Calculated properties

| Compound | System | Method | Remark | Result |
|---|---|---|---|---|
| the reaction Mo(N(CH3)2)(NH2)* → Mo(N(CH3)2)(NH)* + H* on Mo/N-terminated β-Mo2N(001) | - | harmonic transition-state theory on RPBE//rev-vdW-DF2 | - | base-10 logarithm of the forward reaction rate constant in s⁻¹ at 200 °C 1.4; base-10 logarithm of the forward reaction rate constant in s⁻¹ at 300 °C 3.5; base-10 logarithm of the forward reaction rate constant in s⁻¹ at 400 °C 5.0; log10 of the reverse rate constant in s⁻¹ at 300 °C, per site at unit coverages 1.7 |
| the reaction cyclo[C(CHCH3)CHCHCHCH]* → CH3CHC(CH)CHCHCH* on Si-terminated CoSi2(111) | - | harmonic transition-state theory on rev-vdW-DF2 | this method missed its lab check on barriers | base-10 logarithm of the forward reaction rate constant in s⁻¹ at 200 °C 3.4; base-10 logarithm of the forward reaction rate constant in s⁻¹ at 300 °C 5.0; base-10 logarithm of the forward reaction rate constant in s⁻¹ at 400 °C 6.1; decadic logarithm of the backward rate coefficient in s⁻¹ at 300 °C 6.8; log10 of the reaction probability per incident gas molecule at 300 °C -0.1 |
| Ir(111) surface step N2H4(a) → NH2NH(a) + H(a) (1.2 MeCp/nm² preadsorbed) | 1.61 nm² surface supercell | harmonic transition-state theory on optB88-vdW//rev-vdW-DF2 | the same calculation in rev-vdW-DF2 missed its lab check on clean surfaces' barriers | base-10 logarithm of the forward reaction rate constant in s⁻¹ at 200 °C 5.4; base-10 logarithm of the forward reaction rate constant in s⁻¹ at 300 °C 6.5; base-10 logarithm of the forward reaction rate constant in s⁻¹ at 400 °C 7.3; log10 of the reverse rate constant in s⁻¹ at 300 °C, per site at unit coverages 5.7 |
| NH3* + Cl* → NH2* + HCl* on the Si-terminated HfSi(210) surface (b < c < a) | - | harmonic transition-state theory on optB88-vdW//rev-vdW-DF2 | the same calculation in rev-vdW-DF2 missed its lab check on barriers; freeing the products takes more than this barrier; a reactant or product has no intact minimum | log10(k_f/s⁻¹) at 200 °C, per site at unit coverages -6.7; log10(k_f/s⁻¹) at 300 °C, per site at unit coverages -3.1; log10(k_f/s⁻¹) at 400 °C, per site at unit coverages -0.6 |
| CH2C(CH2)O(a) → CH2C(CH)O(a) + H(a) on the Ru(10-15) facet | - | harmonic transition-state theory on optB88-vdW//rev-vdW-DF2 | the same calculation in rev-vdW-DF2 missed its lab check on barriers | base-10 logarithm of the forward reaction rate constant in s⁻¹ at 200 °C 6.5; base-10 logarithm of the forward reaction rate constant in s⁻¹ at 300 °C 7.6; base-10 logarithm of the forward reaction rate constant in s⁻¹ at 400 °C 8.4; log10 of the reverse rate constant in s⁻¹ at 300 °C, per site at unit coverages 5.9 |
| cyclo[CH(SiH3)CHCHCHCH]* decomposition to adsorbed cyclopentadienyl and SiH3* over Ni-terminated δ-Ni2Si(100) (indexed with b < a < c) | - | harmonic transition-state theory on RPBE//rev-vdW-DF2 | it probably has a faster way to split | base-10 logarithm of the forward reaction rate constant in s⁻¹ at 200 °C 2.9; base-10 logarithm of the forward reaction rate constant in s⁻¹ at 300 °C 4.9; base-10 logarithm of the forward reaction rate constant in s⁻¹ at 400 °C 6.4; log10 of the reverse rate constant in s⁻¹ at 300 °C, per site at unit coverages 1.4; log10 of the reaction probability per incident gas molecule at 300 °C -0.9 |
| TiSi2(131) surface step N(CH3)2(ad) → CH3NCH2(ad) + H(ad) (Strukturbericht C54, Si/Ti-terminated, cell edges a < b < c) | - | harmonic transition-state theory on optB88-vdW//rev-vdW-DF2 | the same calculation in rev-vdW-DF2 missed its lab check on barriers | base-10 logarithm of the forward reaction rate constant in s⁻¹ at 200 °C 0.1; base-10 logarithm of the forward reaction rate constant in s⁻¹ at 300 °C 2.1; base-10 logarithm of the forward reaction rate constant in s⁻¹ at 400 °C 3.4; log10 of the reverse rate constant in s⁻¹ at 300 °C, per site at unit coverages 3.5 |
| reaction CHCCHCHCHO* + O* → CHCCHCHCO* + OH* on the Mo(110) surface | - | harmonic transition-state theory on rev-vdW-DF2 | this method missed its lab check on barriers | log10(k_f/s⁻¹) at 200 °C, per site at unit coverages -0.9; log10(k_f/s⁻¹) at 300 °C, per site at unit coverages 1.6; log10(k_f/s⁻¹) at 400 °C, per site at unit coverages 3.4; log10 of the reverse rate constant in s⁻¹ at 300 °C, per site at unit coverages 5.8 |
| loss of one H atom from adsorbed SiH2Cl2 to the surface, forming SiHCl2* and H*, on Si-terminated WSi2(112) in the tetragonal phase | - | harmonic transition-state theory on r2SCAN+rVV10//rev-vdW-DF2 | the same calculation in rev-vdW-DF2 missed its lab check on barriers | base-10 logarithm of the forward reaction rate constant in s⁻¹ at 200 °C 9.5; base-10 logarithm of the forward reaction rate constant in s⁻¹ at 300 °C 9.9; base-10 logarithm of the forward reaction rate constant in s⁻¹ at 400 °C 10.1; log10 of the reverse rate constant in s⁻¹ at 300 °C, per site at unit coverages -1.9; log10 of the reaction probability per incident gas molecule at 300 °C -2.7 |
| reaction Co(tmeda)(C2H5)Cl* → Co(tmeda)(C2H4)Cl* + H* on Al/Co-terminated CoAl(110) | tmeda: tetramethylethylenediamine | harmonic transition-state theory on optB88-vdW//rev-vdW-DF2 | the same calculation in rev-vdW-DF2 missed its lab check on barriers; the program warned about an electronic state | base-10 logarithm of the forward reaction rate constant in s⁻¹ at 200 °C 10.5; base-10 logarithm of the forward reaction rate constant in s⁻¹ at 300 °C 10.9; base-10 logarithm of the forward reaction rate constant in s⁻¹ at 400 °C 11.3 |
| reaction CH2CHCH2* + O* → CH2CHCH* + OH* on the Rh(111) surface | - | harmonic transition-state theory on rev-vdW-DF2 | this method missed its lab check on barriers | log10(k_f/s⁻¹) at 200 °C, per site at unit coverages -1.2; log10(k_f/s⁻¹) at 300 °C, per site at unit coverages 1.3; log10(k_f/s⁻¹) at 400 °C, per site at unit coverages 3.0; log10 of the reverse rate constant in s⁻¹ at 300 °C, per site at unit coverages 4.0 |
| reaction acac* → CH3C(O)CC(CH3)O* + H* on Al-terminated RuAl(100) | acac: acetylacetonate | harmonic transition-state theory on rev-vdW-DF2 | this method missed its lab check on barriers | base-10 logarithm of the forward reaction rate constant in s⁻¹ at 200 °C 5.5; base-10 logarithm of the forward reaction rate constant in s⁻¹ at 300 °C 7.1; base-10 logarithm of the forward reaction rate constant in s⁻¹ at 400 °C 8.2; log10 of the reverse rate constant in s⁻¹ at 300 °C, per site at unit coverages 5.3 |